r2SCAN meta-GGA run on Hf3TiN (Pm-3m, #221) finished: lattice constant a = 4.440 Å, density = 11.33 g/cm3, average nearest-neighbor distance = 2.404 Å, mean Ti–neighbor distance (12 nearest neighbors) = 3.139 Å
r2SCAN meta-GGA run on Mn2Al3Si2 (Cm) finished: lattice constant a = 8.225 Å, b-axis lattice constant = 2.987 Å, unit-cell parameter c = 8.227 Å
r2SCAN meta-GGA run on CaH2PbO2Br2 (Cm, #8), N substitutional on O (3-fold site), sublattice concentration 1/8 finished: lattice constant a = 11.55 Å, b-axis lattice constant = 3.953 Å, unit-cell parameter c = 7.347 Å, mean nearest-neighbor distance d_NN of the dopant site = 1.022 Å, change in average atomic volume = 0.169 %
DFT (PBEsol) run on UNCl (uranium nitride chloride) (P4/nmm, #129), La substitutional on U, sublattice concentration 1/8 finished: lattice constant a = 3.833 Å, unit-cell parameter c = 7.038 Å, average bond length at the dopant site (4 nearest neighbors) = 2.450 Å, change in average atomic volume = 1.947 %